Simulation summary

BaCu2GaAl2 [Cmcm] by r²SCAN => absorption cross section per unit volume of a small sphere in water from 400 to 700 nm 12 μm²/μm³, absorption cross section per unit volume of a small sphere in water from 700 to 1350 nm 3.5 μm²/μm³
Mg<sub>2</sub>MnVO<sub>6</sub> [P1, #1] by r²SCAN+U => E<sub>VBM</sub> − E<sub>VBM</sub>(opposite spin) 1.50 eV, E<sub>CBM</sub>(opposite spin) − E<sub>CBM</sub> 0.62 eV
C<sub>12</sub>H<sub>17</sub>ClFNO [P2<sub>1</sub>, #4] by r²SCAN+rVV10 => 11 component of the elastic stiffness tensor in Voigt notation 30.7 GPa, 12 component of the elastic stiffness tensor in Voigt notation 14.2 GPa, 13 component of the elastic stiffness tensor in Voigt notation 11.8 GPa, 22 component of the elastic stiffness tensor in Voigt notation 21.9 GPa, 23 component of the elastic stiffness tensor in Voigt notation 11.6 GPa, 33 component of the elastic stiffness tensor in Voigt notation 16.3 GPa
Au5Zn2 [C2/c] by r²SCAN => principal EFG component V<sub>zz</sub> at the Zn site 1.90 ×10²¹ V/m², η<sub>Q</sub>(Zn) 0.89, absolute value of the nuclear quadrupole coupling constant of zinc 5.60 MHz, highest NQR transition frequency for Zn 1.51 MHz